With optB88-vdW, we obtain for ordered PbS0.6Se0.4 [R-3m, rhombohedral] an atomic volume of 29 Å³ per atom.
With MACE-MPA-0 (machine-learned potential), we obtain for HgZn4SSe4 [R3m] a GH of 22.30 GPa, a VRH-averaged elastic modulus E of 58.79 GPa, a C11 of 87.70 GPa, a C12 of 35.67 GPa, a C13 of 33.17 GPa and a C33 of 107.1 GPa.
Calculations on TiAuAl [F-43m] with PET-MAD-S 1.6 (machine-learned potential) yield a polycrystalline longitudinal sound velocity of 4.763 km/s, a speed of sound (shear waves, polycrystal) of 2.223 km/s and a θD from elastic constants of 280.8 K.
With DFT-HSE06, we obtain for BrHINa [Pm, monoclinic] a theoretical energy band gap of 4.4 eV.
Calculations on Hg4Se5Sn [I-4, tetragonal] with DFT-PBEsol yield a lowest optical phonon frequency at Γ (imaginary shown as negative) of 17.94 cm⁻¹.
Calculations on Cl2F4InTl [C2/m, monoclinic] with DFT-PBEsol yield a GH of 16.37 GPa, a VRH-averaged elastic modulus E of 39.51 GPa, a Poisson's ratio (Hill) of 0.206, a polycrystalline longitudinal sound velocity of 2.894 km/s and a speed of sound (shear waves, polycrystal) of 1.760 km/s.
With PET-MAD-S 1.6 (machine-learned potential), we obtain for AgAu6Cd [Cmmm, orthorhombic] a B0 of 107 GPa.
With PET-OMat-S (machine-learned potential), we obtain for PtTa [Cmcm, orthorhombic] an atomic volume of 17 Å³ per atom.
With SCAN, we obtain for MgRu2Sc3 [P4/mmm, tetragonal] an E_form of -0.5 eV per atom.
With PET-OMat-S (machine-learned potential), we obtain for diamond (C) (-2.4% uniaxial strain along [111]) an elastic strain energy of 12.39 meV atom⁻¹ and a uniaxial stress σ (positive in tension) of -29.59 GPa.
Calculations on AuSTeY [R-3m, rhombohedral] with r2SCAN+D3(BJ) yield a hole eff. mass (directional harmonic avg.) of 0.638 mₑ.
With DFT-PBEsol, we obtain for SnBi3 [Pmm2] an atomic volume of 32 Å³ per atom.
With DFT-r2SCAN, we obtain for Ca3PbS8Sr3 [R-3m, rhombohedral] an E_form of -2.0 eV per atom.
With DFT-r2SCAN, we obtain for BaF6VZn [P312, trigonal] an E_form of -3.3 eV per atom.
Calculations on F4LaLu3Se4 [Imm2, orthorhombic] with DFT-PBEsol yield a conduction-band effective mass of 0.33 mₑ.
Calculations on ordered Hf0.75Zr0.25C [I4/mmm, tetragonal] with DFT-HSE06 yield a near-Fermi-level density of states (DOS, window half-width ≈ 0.2 eV) of 0.095 states/eV per atom.
With AM05, we obtain for Mo9NbW2 [Immm, orthorhombic] (+1.5% biaxial strain in the (010) plane, other dimensions held) a near-Fermi-level density of states (DOS, window half-width ≈ 0.4 eV) of 0.593 states/eV per atom.
With DFT-r2SCAN, we obtain for MgHfSiO5 [Cc] a conduction-band effective mass of 0.57 mₑ.
With PET-OMat-S (machine-learned potential), we obtain for BaCaMg [I4mm] (remark: without LO-TO splitting) a maximum zone-center phonon frequency (no LO-TO splitting) of 168 cm⁻¹.
Calculations on MgSe2 [R-3m, rhombohedral] with DFT-PBEsol yield a near-Fermi-level density of states (DOS, window half-width ≈ 0.2 eV) of 0.118 states/eV per atom.
With BLYP, we obtain for V2Al [Cmcm] (at 9 GPa) a near-Fermi-level density of states (DOS, window half-width ≈ 0.2 eV) of 0.903 states/eV per atom.
Calculations on rock-salt ZrN [Fm-3m] (+2.4% uniaxial strain along [001]) with DFT-r2SCAN yield a phonon contribution to the basal-plane electrical resistivity at 300 K of 14.51 uOhm cm, a ρc (phonon-limited, 300 K) of 19.89 uOhm cm, an electron-phonon coupling constant λ of 0.909 and an electron mean free path at 300 K of 4.368 nm. As measured, unstrained ZrN (Fm-3m) has an electron–phonon coupling constant of 0.67. As measured, unstrained ZrN (rock-salt, Fm-3m) has a resistivity of 13.6 μΩ cm (bulk, approximate).
With optPBE-vdW, we obtain for IrTa2 [I4/mmm, tetragonal] (on the lattice of Zr2Ir) a near-Fermi-level density of states (DOS, window half-width ≈ 0.2 eV) of 1.142 states/eV per atom and an average band velocity magnitude at EF of 3.757 10⁵ m/s.
With DFT-PBEsol, we obtain for HfO6Pb2Zr [P1, triclinic] (remark: doubtful: the cells may differ in a second way, such as a distortion that only some of them made, so their differences needn't come from the stated change) a theoretical energy band gap of 2.6 eV.